Simulation summary

- interstitial O in a non-crystalline In-Ga-Zn mixed oxide (In:Ga:Zn = 1:1:2 by moles of metal), site of a peroxide dumbbell at defect charge 0, one O lying 1.93 Å from Ga and 2.19 Å from In, its partner 2.07 Å from In and 2.20 Å from Zn: DD-PBE0 (remark: a learned potential made the glass; not checked against measurements, and a related check on crystals missed; a single hole may be bound too weakly; one site in one model) effective correlation energy U -0.48 eV
- a-In-Zn-O (In:Zn = 1:5) containing an O_i defect, site that forms a peroxide in charge state 0, with one O bonded to Zn at 2.05 Å and In at 2.39 Å and the other to Zn at 2.03 and 2.22 Å: HISS (remark: a learned potential made the glass; not checked against measurements, and a related check on crystals missed; a single hole may be bound too weakly; one site in one model) effective correlation energy U -1.31 eV
- silicon dangling bond with three silicon back bonds near the interface of Al2O3 on SiO2/Si(001), 0.5 Å into the silicon from its upper (001) interface with SiO2 (interface 1): HISS (remark: one site in one model; the same calculation in HSE06 failed its lab check) effective correlation energy U (charge 0) 1.22 eV
- O-site N in amorphous Ga-Zn mixed oxide ([Ga]:[Zn] = 2:1), at an O site with original bond lengths of 1.82 and 1.84 Å (Ga–O) and 1.95 Å (Zn–O): r2SCAN (remark: a learned potential made the glass; not checked against measurements, and a related check on crystals missed; a single hole may be bound too weakly; one site in one model) effective correlation energy U 0.70 eV
- near-interface H interstitial at Al2O3 on Al0.25Ga0.75N(0001), interface 1: amorphous Al2O3 on the (0001) Ga-terminated face of Al0.25Ga0.75N, site 1.2 Å into the Al2O3, bonded to 1 O at q = +1, to 1 Al at q = -1: HISS (remark: one site in one model; the H stays a proton, with its electrons on the stack's own atoms; its depth differs with its charge; the same calculation in HSE06 missed its lab check) effective correlation energy U (charge 0) -1.09 eV
- O interstitial in low-density amorphous InGaZnO4 (5.24 g/cm³), at a site where it rests at charge 0 as a peroxide ion, with O bonded to Ga at 1.93 Å, Zn at 2.25 Å, In at 2.48 Å, and O bonded to Zn at 2.11 Å, In at 2.15 Å, Zn at 2.38 Å: HISS (remark: a learned potential made the glass; not checked against measurements, and a related check on crystals missed; a single hole may be bound too weakly; one site in one model; a lower form of another sort isn't counted) effective correlation energy U -0.95 eV
- interstitial O in a non-crystalline In-Ga-Zn mixed oxide (In:Ga:Zn = 3:1:2 by moles of metal), at a site where it rests at charge 0 as a peroxide ion, with O bonded to Zn at 2.02 Å, and O bonded to Zn at 1.93 Å, Ga at 1.98 Å, In at 2.39 Å: HSE06 (remark: a learned potential made the glass; not checked against measurements, and a related check on crystals missed; a single hole may be bound too weakly; one site in one model) effective correlation energy U -0.41 eV
- near-interface N vacancy in Si3N4/Si(001), a-Si3N4 side, 4.3 Å from interface 2, site with 3 Si nearest neighbors: TASK (remark: one site in one model; the same calculation in HSE06 missed its lab check) effective correlation energy U (charge 0) 0.97 eV
- an interstitial O2 molecule in amorphous In-Ga oxide (In:Ga = 2:1), at a site beside a void where it rests at charge 0 as a triplet O2 molecule, with O bonded to In at 2.46 Å, and O bonded to no metal: HISS (remark: a learned potential made the glass; not checked against measurements, and a related check on crystals missed; one site in one model) effective correlation energy U 0.74 eV
- near-interface Si vacancy at SiO2 on Si(001) (model 3), depth 0.6 Å in Si (interface 2), 2 O + 2 Si coordination: TASK (remark: one site in one model; includes a wider rearrangement of the stack; not converged with the cell's size; the same calculation in HSE06 missed its lab check) effective correlation energy U (charge +1) 1.80 eV, effective correlation energy U (charge 0) 1.61 eV, effective correlation energy U (charge -1) -0.64 eV
- O vacancy near the interface between monoclinic HfO2(001) and amorphous SiO2, HfO2 on top, 1.7 Å from interface 2 on the m-HfO2 side, 3-fold Hf-coordinated site: TASK (remark: one site in one model; the same calculation in HSE06 missed its lab check) effective correlation energy U (charge 0) 1.38 eV, effective correlation energy U (charge -1) 0.05 eV
- interstitial hydrogen near the Si4O5N2/Si(001) heterointerface, host a-Si4O5N2, depth from interface 1: 4.3 Å, bonded neighbors: 1 N at q = +1, 1 Si at q = -1: TASK (remark: one site in one model; the same calculation in HSE06 missed its lab check) effective correlation energy U (charge 0) -1.82 eV
- O2 interstitial in amorphous In-Ga oxide with a cation ratio of In:Ga = 1:2, adjacent to a void, where the 0 charge state is a spin-triplet O2 molecule with one O coordinated to Ga at 2.26 Å and the other to no cation: HSE06 (relaxed in HSE06) (remark: a learned potential made the glass; not checked against measurements, and a related check on crystals missed; one site in one model) effective correlation energy U 0.83 eV
- O2 interstitial in amorphous Ga-Zn oxide with a cation ratio of Ga:Zn = 1:1, at a void-edge site hosting molecular O2 (S = 1) at q = 0, neither O coordinated to a metal: HSE06 (remark: a learned potential made the glass; not checked against measurements, and a related check on crystals missed; one site in one model) effective correlation energy U 0.13 eV
- O-site N in amorphous In-Zn mixed oxide ([In]:[Zn] = 1:3), at an O site with original Zn–O bonds of 1.99 and 2.02 Å and In–O bonds of 2.13 and 2.30 Å: HSE06 (remark: a learned potential made the glass; not checked against measurements, and a related check on crystals missed; a single hole may be bound too weakly; one site in one model) effective correlation energy U -0.04 eV
- self-trapped holes (a peroxide at charge +2) in amorphous In-Ga oxide (In:Ga = 1:5), on atoms within a few Å of an O site at the top of the valence band, originally bonded to Ga at 1.86 Å, In at 2.03 Å, In at 2.13 Å: HISS (remark: a learned potential made the glass; not checked against measurements, and a related check on crystals missed; a single hole may be bound too weakly; one site in one model) effective correlation energy U -0.54 eV